hydroxylated anatase TiO$_2$ (001) facet with 4.7 singly coordinated OH groups per nm², surface O atom (bonded to Ti, and to Al of the adsorbate; accepting an H bond from O; 0.1 Å below the adsorbate-free surface's top heavy atom) beside the adsorbed product of the step O-H* + AlMe3 → O-AlMe2* + CH4, adsorption density 0.78 nm⁻² / r2SCAN+rVV10 (remark: the real surface's full reconstruction is left out; the product may have lower forms) / d_O-Ti 1.77 angstrom / O(surface)-Al(adsorbate) bond distance 1.83 angstrom / H···A contact length of the accepted hydrogen bond (D = O) 1.58 angstrom